Simulation summary

Within PBEsol, a F interstitial defect (F_{i}) in AlAs (net charge -1 e) is found to have a distance from F to Al (the 2 nearest Al) of 1.99 Å, a stretching force constant between F and Al (the 2 nearest Al) of 1.0 eV/Å², a distance from F to Al (the 3rd to 4th nearest Al) of 2.60 Å, a stretching force constant between F and Al (the 3rd to 4th nearest Al) of -1.0 eV/Å², a distance from F to As (the nearest As) of 2.81 Å and a stretching force constant between F and As (the nearest As) of 2.8 eV/Å².